{"formula": "SrMgS2", "sg": "R-3m", "xc": "MACE-MPA-0 (machine-learned potential)", "B_0 [GPa]": 57}
{"formula": "GaAlB2N4", "sg": "P3m1", "case": "-4.5% biaxial strain in the (0001) plane", "xc": "PBEsol", "strain perpendicular to the (0001) plane [%]": 1.298}